Computed values

Rh(Me-amd)(CO)2 adsorbed on Rh(111) precovered with 23.5 B per nm², 1.57 nm² cell, Me-amd: N,N'-dimethylacetamidinate by rev-vdW-DF2 (remark: this method missed its lab check on clean surfaces; the surface itself rearranges; an adsorbed state may be short-lived; the layer has a lower arrangement that the search missed; the search may have missed a lower arrangement of the layer) => adsorbate binding energy (negative = attractive) -2.83 eV